First-principles data

crystal; symmetry; case; method; workfunction [eV]
Sc2In2AlN5; C2/m; (100)-oriented surface, 13.7 Å film; DFT (PBEsol); 5.09